Calculated properties

Task: estimate the rev-vdW-DF2 result for N(CH3)2* on Al-terminated Al3Ti(110) (remark: this method missed its lab check).
Answer: formation energy (against CH4(g), NH3(g) and H2(g)) 0.75 eV

Q: What does r²SCAN+rVV10//rev-vdW-DF2 give for CH3CH2CH2C adsorbed on Rh(211) (remark: the same calculation in rev-vdW-DF2 missed its lab check; the slab's lower magnetic state isn't used)?
A: The formation energy (against CH4(g) and H2(g)) is 2.10 eV.

Task: estimate the HISS result for interstitial fluorine in low-density amorphous InGaZnO4 (5.53 g/cm³) (site occupied as fluoride at defect charge -1, F bound 1.98 Å from Zn and 2.09 Å from In, electron chemical potential at the CBM, ½F2 reference state) (remark: a learned potential made the glass; not checked against measurements; one site in one model).
Answer: formation energy (charge -1) -4.44 eV

Q: What does RPBE//rev-vdW-DF2 give for Ni(CH3)Cl adsorbed on Al/Ni-terminated NiAl(110) (remark: the same calculation in rev-vdW-DF2 missed its lab check)?
A: The formation energy (against Ni(s), CH4(g), HCl(g) and H2(g)) is 0.59 eV.